| crystal | symmetry | system | functional | remark | result | measured |
|---|---|---|---|---|---|---|
| PtSeTe | - | 2D form | PBE | - | cell parameter a 3.913 Å; z_max − z_min of the atomic positions 14.04 Å | - |
| tetragonal Ba₂CaPbO | No. 123 | - | PBE | - | atomic volume 31 Å³ per atom | - |
| tetragonal calcium pernitride | No. 139 | B-on-N substitution, site fraction 1/16 | r2SCAN | - | substitution energy -0.1 eV | - |
| monoclinic tungsten sulfide selenide | No. 8 | - | rev-vdW-DF2 | - | atomic volume 20 Å³ per atom | - |
| tetragonal LaYV₂O₈ | No. 119 | - | PBEsol | - | atomic volume 14 Å³ per atom | - |
| trigonal YScInN₃ | No. 156 | neutral interstitial N, 24-atom supercell, referenced to the pure elements | PBEsol | - | defect formation enthalpy ΔH_f 2.6 eV | - |
| rhombohedral ordered Mg₀.₇₅Zn₀.₂₅O (112̄0) surface | No. 166 | thickness t = 7.5 Å | r2SCAN | doubtful: it includes the strain energy of another functional's geometry | surface energy 2.3 J/m^2 | - |
| trigonal MgCd₃Zn₂S₆ | No. 156 | Li-on-Cd substitution (site 2 of 3), site fraction 1/9 | LDA | doubtful | net μ_spin per cell 0.000 μ_B; largest local spin magnetic moment μ_spin 0.000 μ_B | - |
| theta-aluminum(III) oxide | - | - | HSE06@PBE | - | calculated band gap 6.3 eV | band gap = 7.4 eV (θ) |
| triclinic KNaBaSnO₄ | No. 2 | - | MACE-MPA-0 (machine-learned potential) | - | atomic volume 17 Å³ per atom | - |
| Hf2S3Se | P3m1 | neutral Se vacancy, 24-atom cell | r2SCAN+D3(BJ) | - | average outward displacement of the defect's nearest neighbors -0.003 Å; maximum change in position of a host atom 0.032 Å | - |
| trigonal ordered PdTeSe₀.₅S₀.₅ | No. 156 | - | rev-vdW-DF2 | - | density of states N(E) averaged over approximately E_F ± 0.4 eV 0.459 states/eV per atom | - |
| orthorhombic ordered W₀.₅Mo₀.₅Te₂ | No. 51 | 2D form, 1L nanosheet | rev-vdW-DF2 | - | heat of formation -0.1 eV/atom | - |
| Ag₂CuAl₂ | - | (001) surface slab, t_film ≈ 9 Å, surface ∥ parent {110}_tet, Au replacing the outermost Ag | optB88-vdW | - | WF 4.6 eV | - |
| Ca8P2SbAsI4 | P-1 | - | PBE+D3(BJ) | - | reciprocal of the direction-averaged inverse hole effective mass 0.580 m0; mixing enthalpy with respect to C2/m Ca₄PAsI₂ and C2/m Ca₄PSbI₂ 3.590 meV atom⁻¹ | - |
| monoclinic IrPtSi₂ (010) surface | No. 11 | thickness t = 7.1 Å | PBE | - | WF 4.9 eV | - |